1. RuCoSe4 (space group P21/c, #14): DFT-r2SCAN density of states at the Fermi energy 0.25 per eV per atom
2. Al6VNb (space group P4/mmm, #123): DFT-r2SCAN density of states at the Fermi energy 0.15 per eV per atom
3. Pt6PdTi (space group P4/mmm, #123): DFT-r2SCAN density of states at the Fermi energy 0.90 per eV per atom
4. Y2AlGe2 (space group P4/mbm): DFT-r2SCAN density of states at the Fermi energy 0.38 per eV per atom
5. Co2Sc7S2 (space group Imm2, #44): DFT-r2SCAN density of states at the Fermi energy 0.58 per eV per atom
6. AgNiZr (space group P4/nmm, #129): DFT-r2SCAN density of states at the Fermi energy 0.35 per eV per atom
7. Co5HfP2 (space group Immm, #71): DFT-r2SCAN density of states at the Fermi energy 0.50 per eV per atom
8. Zn2Ca2Ge3 (space group Cmcm, #63): DFT-r2SCAN density of states at the Fermi energy 0.23 per eV per atom
9. Bi4Y3La (space group Cmmm, #65): r²SCAN+rVV10 density of states at the Fermi energy 0.11 per eV per atom
10. TiMoAuAl (space group Pmmm): DFT-r2SCAN density of states at the Fermi energy 0.58 per eV per atom
11. TiZr3Mg (space group C2/m, #12): DFT-r2SCAN density of states at the Fermi energy 0.83 per eV per atom
12. In6Ag6Ba (space group Immm, #71): DFT-r2SCAN density of states at the Fermi energy 0.31 per eV per atom
13. BaCu2Sb2 (space group I4/mmm): DFT-r2SCAN density of states at the Fermi energy 0.35 per eV per atom
14. SnIrBaGe (space group P4/nmm, #129): DFT-r2SCAN density of states at the Fermi energy 0.37 per eV per atom
15. Sc5ZrAg4 (space group P4/mmm): DFT-r2SCAN density of states at the Fermi energy 0.81 per eV per atom
16. AgPd8As2 (space group Cm, #8): DFT-r2SCAN density of states at the Fermi energy 0.43 per eV per atom
17. In2Mg3Sr2 (space group C2/m, #12): DFT-r2SCAN density of states at the Fermi energy 0.50 per eV per atom
18. Eu3GdAl8 (space group R3m): DFT-r2SCAN density of states at the Fermi energy 0.59 per eV per atom
19. Al3V13 (space group Amm2, #38): DFT-r2SCAN density of states at the Fermi energy 0.76 per eV per atom
20. GaPtTi6 (space group Pm-3, #200): DFT-r2SCAN density of states at the Fermi energy 1.07 per eV per atom
21. ZnFe4Zr (space group F-43m, #216): DFT-r2SCAN density of states at the Fermi energy 1.25 per eV per atom
22. Ti2Zr3 (space group C2/c, #15): DFT-r2SCAN density of states at the Fermi energy 0.85 per eV per atom
23. Cu3Ni2 (space group R-3m, #166): DFT-r2SCAN density of states at the Fermi energy 0.85 per eV per atom
24. ZrFe4Ga (space group F-43m): DFT-r2SCAN density of states at the Fermi energy 0.92 per eV per atom